DFT results

Task: estimate the r2SCAN result for Mg3MoN4 (C2/m, monoclinic).
Answer: m* of holes at 15° from the a-axis 0.62 m_0, hole mass 15° off the ab-plane normal 0.99 m_0 and hole effective mass along the b axis 2.3 m_0

Task: estimate the r2SCAN+rVV10 result for Cs4CuAuP2 (C2/m).
Answer: hole effective mass along the b axis 0.82 m_0, hole band mass in a direction inclined at 4° to [001] 1.0 m_0 and hole effective mass m_h* at 4° from the (100) normal 4.5 m_0

Q: What does r2SCAN give for Sr6N3Cl2F (P-3m1)?
A: The m_h (∥ ab) is 8.5 m_0.

Task: estimate the r2SCAN+U+rVV10 result for nickel dihydroxide (Ni(OH)2) (P-3m1, trigonal).
Answer: m_h (∥ ab) 1.9 m_0

Q: What does r2SCAN+U give for Rb2CrU3O12 (R-3m, rhombohedral)?
A: The m_h (∥ ab) is 3.2 m_0 and the effective mass of holes in the c direction is 2.3 m_0.

Task: estimate the r2SCAN result for Tl3Sc2SbS6 (C2/m, monoclinic).
Answer: hole mass 3° off the ab-plane normal 0.27 m_0, hole effective mass along the b axis 0.70 m_0 and m* of holes at 3° from the a-axis 0.73 m_0

Q: What does r2SCAN give for BaAl2Sb2O7 (R32)?
A: The m_h (∥ ab) is 4.4 m_0 and the effective mass of holes in the c direction is 1.2 m_0.

Q: What does r2SCAN give for PbEuF7 (P21)?
A: The hole effective mass along the b axis is 28 m_0.

Task: estimate the r2SCAN result for Cs2TiO(P2O7) (P2_12_12_1, orthorhombic).
Answer: hole effective mass along the b axis 18 m_0, effective mass of holes in the c direction 20 m_0 and hole mass along the a-axis 23 m_0

Task: estimate the r2SCAN result for NaNpMo2O8 (I-4, tetragonal).
Answer: m_h (∥ ab) 7.5 m_0 and effective mass of holes in the c direction 8.9 m_0

Q: What does r2SCAN+U+rVV10 give for NiS2O6 (R3, rhombohedral)?
A: The m_h (∥ ab) is 12 m_0 and the effective mass of holes in the c direction is 1.5 m_0.

Q: What does r2SCAN+rVV10 give for C10H10O12Zn2 (P2_1/c, monoclinic)?
A: The hole effective mass along the b axis is 2.0 m_0, the hole band mass in a direction inclined at 4° to [001] is 7.2 m_0 and the hole effective mass m_h* at 4° from the (100) normal is 27 m_0.

Task: estimate the r2SCAN result for CaAs2O6 (P6_3/mcm, hexagonal).
Answer: m_h (∥ ab) 13 m_0 and effective mass of holes in the c direction 1.5 m_0

Q: What does r2SCAN give for MgSn(CO3)2 (R-3, rhombohedral)?
A: The m_h (∥ ab) is 2.8 m_0 and the effective mass of holes in the c direction is 3.9 m_0.

Task: estimate the r2SCAN+rVV10 result for Tl2Sc2US6 (C2/m, monoclinic).
Answer: hole effective mass along the b axis 6.1 m_0 and m_h* (⊥ bc plane) 13 m_0

Q: What does r2SCAN give for AcSnSbO6 (P-31c, trigonal)?
A: The m_h (∥ ab) is 3.0 m_0 and the effective mass of holes in the c direction is 3.1 m_0.

Q: What does r2SCAN+U+rVV10 give for CoTcO4Br (P-1, triclinic)?
A: The hole effective mass at 11° from the b axis is 3.1 m_0, the hole effective mass m_h* at 13° from the (100) normal is 16 m_0 and the hole band mass in a direction inclined at 18° to [001] is 23 m_0.

Task: estimate the r2SCAN+rVV10 result for C20H18S2 (Cmc21).
Answer: effective mass of holes in the c direction 3.1 m_0, hole mass along the a-axis 30 m_0 and hole effective mass along the b axis 30 m_0

Q: What does r2SCAN+rVV10 give for C5H4CdN2O5 (P2_1/c, monoclinic)?
A: The m* of holes at 3° from the a-axis is 1.6 m_0, the hole effective mass along the b axis is 16 m_0 and the hole mass 3° off the ab-plane normal is 39 m_0.

Q: What does r2SCAN+U+rVV10 give for Tl2MoSCl5 (I4mm)?
A: The m_h (∥ ab) is 2.5 m_0 and the effective mass of holes in the c direction is 1.0 m_0.

Q: What does r2SCAN+rVV10 give for CdGa2I6 (R3, rhombohedral)?
A: The m_h (∥ ab) is 1.5 m_0 and the effective mass of holes in the c direction is 1.2 m_0.

Q: What does r2SCAN+rVV10 give for PdUCl6 (C2/m)?
A: The hole band mass in a direction inclined at 4° to [001] is 4.0 m_0, the hole effective mass m_h* at 4° from the (100) normal is 6.7 m_0 and the hole effective mass along the b axis is 30 m_0.

Q: What does r2SCAN+U give for chromous fluoride (CrF2) (P2_1/c, monoclinic)?
A: The m* of holes at 6° from the a-axis is 3.6 m_0, the hole mass 6° off the ab-plane normal is 10 m_0 and the hole effective mass along the b axis is 11 m_0.

Task: estimate the r2SCAN+rVV10 result for C8H12O4S (P2_1, monoclinic).
Answer: hole band mass in a direction inclined at 2° to [001] 4.6 m_0, hole effective mass along the b axis 14 m_0 and hole effective mass m_h* at 2° from the (100) normal 25 m_0

Q: What does r2SCAN give for LaCmV2O8 (I-4m2, tetragonal)?
A: The m_h (∥ ab) is 11 m_0 and the effective mass of holes in the c direction is 4.4 m_0.

Q: What does r2SCAN+U give for Tl2UI4F2 (C2/m, monoclinic)?
A: The hole effective mass along the b axis is 1.9 m_0, the hole effective mass along a direction 17° from [10−1] is 2.4 m_0 and the hole effective mass along a direction 21° from [101] is 4.7 m_0.

Task: estimate the r2SCAN result for ordered Rb0.5K0.5O2 (C2/m, monoclinic).
Answer: hole effective mass along a direction 3° from [10−1] 2.5 m_0, hole effective mass along the b axis 2.9 m_0 and hole effective mass along a direction 3° from [101] 10 m_0

Q: What does r2SCAN give for silver copper selenide (AgCuSe) (Pnma, orthorhombic)?
A: The hole effective mass along the b axis is 0.32 m_0, the effective mass of holes in the c direction is 0.86 m_0 and the hole mass along the a-axis is 15 m_0.

Task: estimate the r2SCAN result for BaAgF5 (C2/c, monoclinic).
Answer: effective mass of holes in the c direction 0.58 m_0

Task: estimate the r2SCAN result for barium dioxide (BaO2) (Pnma, orthorhombic).
Answer: effective mass of holes in the c direction 1.6 m_0 and hole mass along the a-axis 2.1 m_0

Q: What does r2SCAN+rVV10 give for CuZn(OH)3Cl (P2_1/m, monoclinic)?
A: The hole effective mass along the b axis is 1.6 m_0, the hole band mass in a direction inclined at 21° to [001] is 19 m_0 and the hole effective mass m_h* at 21° from the (100) normal is 32 m_0.

Task: estimate the r2SCAN+rVV10 result for C9H4N2O4Pb (P2_1/c, monoclinic).
Answer: effective mass of holes in the c direction 1.2 m_0